rigid-ion Morse (force field) predicts that ordered Zr₀.₅Ti₀.₅O₂ in Pmn2₁ (uniaxial [100] strain of +3%) has an energy relative to the unstrained cell of 10.82 meV/atom and a uniaxial stress, positive in tension of 5.851 GPa. r²SCAN gives AgPtTa₃W₃ in Pmmm (-2.25% biaxial strain parallel to (001), zero out-of-plane strain) (remark: doubtful) an energy relative to the unstrained cell of 31.17 meV/atom. WC predicts that P₄TlY₃Zn in P4̄3m (+1.6% (001) biaxial strain) has an energy relative to the unstrained cell of 2.908 meV/atom and a mean in-plane stress, positive in tension of 0.997 GPa. PET-MAD-S 1.6 (machine-learned potential) gives TiW in Cmmm (uniaxial [001] strain of +3.6%) an energy relative to the unstrained cell of 9.252 meV/atom and a uniaxial stress, positive in tension of 4.880 GPa. PBE gives ordered Mg₀.₇₅Zn₀.₂₅O in R3̄m (uniaxial [0001] strain of +1%) an energy relative to the unstrained cell of 0.838 meV/atom. PET-MAD-S 1.6+D3(BJ) (machine-learned potential) gives Bi₂Sb₂SeTe₅ in Cm (uniaxial [010] strain of +4.5%) an energy relative to the unstrained cell of 8.086 meV/atom and a uniaxial stress, positive in tension of 1.709 GPa. r²SCAN gives AlAs₅Ga₂In₂ in Cm (uniaxial [001] strain of +0.5%) an energy relative to the unstrained cell of 0.134 meV/atom and a uniaxial stress, positive in tension of 0.363 GPa. MACE-MPA-0 (machine-learned potential) predicts that wurtzite gallium arsenide (-3% (0001) biaxial strain) has an energy relative to the unstrained cell of 20.89 meV/atom and a mean in-plane stress, positive in tension of -4.912 GPa. PBE gives GeSeSnTe in R3m (uniaxial [0001] strain of +3%) an energy relative to the unstrained cell of 1.960 meV/atom and a uniaxial stress, positive in tension of 0.726 GPa. GFN1-xTB (tight binding) predicts that hcp copper in P6₃/mmc (-1% (0001) biaxial strain) has an energy relative to the unstrained cell of 0.893 meV/atom and a mean in-plane stress, positive in tension of -1.201 GPa. PBE gives MgZnO2 in P3m1 (-4.5% biaxial strain in the (0001) plane) an energy relative to the unstrained cell of 32.63 meV/atom and a mean in-plane stress, positive in tension of -10.02 GPa. PBE+D3(BJ) gives ordered MoS₁.₅Te₀.₅ in P3m1 (uniaxial [0001] strain of +1.5%) an energy relative to the unstrained cell of 0.650 meV/atom and a uniaxial stress, positive in tension of 0.908 GPa. PET-OMAD-S (machine-learned potential) predicts that cubic barium zirconate in Pm3̄m (+2.25% [001]/[110] shear strain) has an energy relative to the unstrained cell of 1.889 meV/atom and a shear stress of 1.827 GPa. rigid-ion Morse (force field) predicts that B1 magnesium oxide (-2.4% (001) biaxial strain) has an energy relative to the unstrained cell of 12.44 meV/atom and a mean in-plane stress, positive in tension of -9.262 GPa. GFN1-xTB (tight binding) gives ordered Sn₀.₁₂₅Si₀.₃₇₅Ge₀.₅ in Pmm2 (-4.5% (001) biaxial strain) an energy relative to the unstrained cell of 33.58 meV/atom and a mean in-plane stress, positive in tension of -5.049 GPa. PET-MAD-S 1.6 (machine-learned potential) gives ordered Mg₀.₂₅Zn₀.₇₅O in P3m1 (uniaxial [0001] strain of +1%) an energy relative to the unstrained cell of 0.526 meV/atom and a uniaxial stress, positive in tension of 1.423 GPa. SCAN gives Si3CSn2 in P3m1 (+1.5% biaxial strain in the (0001) plane) an energy relative to the unstrained cell of 5.252 meV/atom and a mean in-plane stress, positive in tension of 2.674 GPa. MACE-MPA-0 (machine-learned potential) predicts that ordered W₀.₅Mo₀.₅N in Pmm2 (under uniaxial strain of -3.6% in the [001] direction, other dimensions fixed) has an energy relative to the unstrained cell of 30.70 meV/atom and a uniaxial stress, positive in tension of -29.64 GPa. LDA gives aluminum hydride (AlH₃) in R3̄c (uniaxial [0001] strain of +2%) an energy relative to the unstrained cell of 1.122 meV/atom and a uniaxial stress, positive in tension of 2.325 GPa. CHGNet 0.3.0 (machine-learned potential) gives an ultrathin sheet of NbS₂Se₂W (under an in-plane biaxial strain of +0.75%) an energy relative to the unstrained cell of 0.874 meV/atom and a mean in-plane stress, positive in tension of 0.489 N/m. GFN1-xTB (tight binding) predicts that MoS₃SeW in P3m1 (-1.6% (0001) biaxial strain) (remark: doubtful: it relaxed to a cell whose proportions differ from the given one's by over 8%) has an energy relative to the unstrained cell of 5.994 meV/atom and a mean in-plane stress, positive in tension of -3.467 GPa. r2SCAN+D3(BJ)-ATM predicts that Ga₃O₆Y in R3 (-3% (0001) biaxial strain) has an energy relative to the unstrained cell of 26.65 meV/atom and a mean in-plane stress, positive in tension of -13.90 GPa. PBE predicts that an ultrathin sheet of BrNZn₂ (under an in-plane biaxial strain of +2%) has an energy relative to the unstrained cell of 7.440 meV/atom and a mean in-plane stress, positive in tension of 2.131 N/m. SevenNet-0 (machine-learned potential) predicts that CoFe in C2/m (+4.5% uniaxial strain along [010]) has an energy relative to the unstrained cell of 10.26 meV/atom and a uniaxial stress, positive in tension of 7.508 GPa.